DFT results

Compound, System, Functional, Remark, Core-level Sn 3d5/2 binding-energy shift (relative to Sn bonded to 4 N in gaseous Sn(NMe2)4) [eV], Initial-state part of the Sn 3d5/2 shift (relative to Sn bonded to 4 N in gaseous Sn(NMe2)4) [eV], Final-state (screening) part of the Sn 3d5/2 shift (relative to Sn bonded to 4 N in gaseous Sn(NMe2)4) [eV]
α-cristobalite SiO2(101) with 4.9 Si-CH3 per nm², "Sn atom (in C4H12N2Sn, which has no bond to the surface; bonded to 2 N) of reacted Sn(NMe2)4 (split into C7H21N3Sn (with CH3 from the slab, with no bond to the surface) and C2H6N (on Si)), coverage 0.61 per nm²", r2SCAN ΔSCF on r2SCAN+rVV10 geometries, not checked against measurements; other products may be lower, -1.33, -0.73, -0.60